Formula & Symmetry & System & Functional & Remark & Result \\
\hline
ZnO & - & point defect Bi_Zn & DD-RSH-CAM & - & nearest-neighbour Bi–O distance, charge state +1 2.15 Å; off-center distance of the Bi dopant, charge state +1 0.04 Å \\
clean (110) surface of molybdenum & - & reaction Mo(PhEt)2 → C16H19Mo* + H* (by C-H scission; Mo(PhEt)2 = bis(ethylbenzene)molybdenum) at a full inhibitor layer of 3-hexyne (bound by hexyne → C6H9* + ½ H2; 3.3 per nm²), less one molecule per cell,, 10 Pa gas pressure, 1.54 nm² cell & transition-state theory on r²SCAN+rVV10 & not checked against measurements; a structure isn't fully relaxed; with estimated vibrations & log10 of the probability of reaction per gas-surface collision at 250 °C -3.3 \\
AlN & - & C_N–Hᵢ center, charge -1, spin 1/2, about Cs symmetry, nucleus: Al with 4 N at 1.90 to 1.93 Å and 1 H at 2.10 Å, 2.1 Å from the atom with the most spin, mean of 2 alike & r²SCAN on HSE06 geometries & this charge is never the stable one & aluminum-27 nuclear quadrupole coupling eQV_zz/h 2.55 MHz; atomic spin population (Voronoi partitioning) 0.015 electrons \\
amorphous multicomponent oxide with In, Ga and Zn cations in a mole ratio of 4:1:1 & - & In atom (bonded to 6 O; to 5 O without the defect; 2.34 Å from the defect) at interstitial H (charge -1; as a hydroxyl; nearest metals In at 2.3 Å, Zn at 2.4 Å, In at 2.5 Å, Zn at 2.5 Å and In at 2.7 Å) & r2SCAN meta-GGA & not checked against measurements; a learned potential made the glass; it may ionize in a larger cell; metals trap two of the electrons, and in HSE06 such forms are almost never as stable as charge +1; without the cell's charged background, about 0.2 eV higher per unit of positive charge; with the core hole its sign may differ & initial-state ΔBE(In 1s) vs. the In mean in the defect-free film -0.18 eV; initial-state contribution to the In 1s binding energy shift, referenced to the same atom with no defect present -0.05 eV \\
gas-phase ligand exchange between AlF₃ and SiH₂Cl₂ to form AlClF₂ and SiH₂ClF & - & - & PW6B95-D3(BJ)//ωB97X-D3(BJ) & not checked against measurements & enthalpy change of the reaction at 298 K -21.0 kJ mol⁻¹ \\
amorphous multicomponent oxide with In, Ga and Zn cations in a mole ratio of 5:1:6 & - & Zn atom (bonded to 4 O; 2.80 Å from the defect) at interstitial H (charge -1; as a hydroxyl; nearest metals Zn at 2.3 Å, Zn at 2.4 Å, Zn at 2.8 Å, Zn at 2.8 Å and In at 2.8 Å) & LAK on r²SCAN geometries & such values missed their lab check; a learned potential made the glass; it may ionize in a larger cell; metals trap two of the electrons, and in HSE06 such forms are almost never as stable as charge +1; includes a lasting rearrangement of the glass & ⁶⁷Zn quadrupolar coupling constant C_Q 22.7 MHz \\
Hf(NEtMe)4 adsorbed on TiN(111), with a full layer of O in the places of the next N & - & intact molecule, surface coverage 0.68 nm^-2 & r²SCAN+rVV10 & an idealized termination; a bond of the surface opens & deformation energy of the surface 1.49 eV; adsorbate distortion energy 0.81 eV; interaction energy of the deformed adsorbate and surface -4.36 eV; E_ads,nl (nonlocal dispersion part of the adsorption energy) -0.90 eV \\
La₃Ga & #221 & r2SCAN lattice parameters and atomic positions & r²SCAN + Boltzmann transport with a constant relaxation time & this method missed its lab check on Hall coefficients for a constant mean free path; the lattice has imaginary phonons at 295 K in one or more functionals & low-field ordinary Hall constant at 295 K (positive if hole-like) -1.05 ×10⁻¹⁰ m³/C \\